Computed values

Compound; Space group; Case; Functional; Remark; DOS near EF (about ±0.4 eV) [states/eV per atom]
Ag3Ga2; R-3; -; DFT-HSE06; doubtful; 0.211
LaPd2Al2; P4/nmm; Zn_Pd defect (4-fold site), substitution level 1/16; DFT-PBEsol; -; 0.713